Calculated properties

Calculations on Zn5Al (C2/m, monoclinic) with r²SCAN yield a calculated band gap Eg of 0.0 eV.

With r²SCAN, we obtain for Ta2Mn3Ni (R-3m, rhombohedral) a calculated band gap Eg of 0.0 eV.

With HSE, we obtain for Cu2Mn3O8 (C2/m, monoclinic) a calculated band gap Eg of 2.5 eV.

With GW (G0W0 from r2SCAN), we obtain for Bi4V2O11 (P-1, triclinic) a calculated band gap Eg of 3.7 eV.

Calculations on Mn3Ti5O16 (Cm) with r2SCAN+U yield a calculated band gap Eg of 2.3 eV.

Calculations on CaMgMo2O8 (I-4m2, tetragonal) with HSE yield a calculated band gap Eg of 5.2 eV.

Calculations on Cs2NaAlAs2 (Ibam, orthorhombic) with HSE yield a calculated band gap Eg of 2.1 eV.

With HSE, we obtain for Ag3ZnF6 (P21/c, monoclinic) a calculated band gap Eg of 1.6 eV.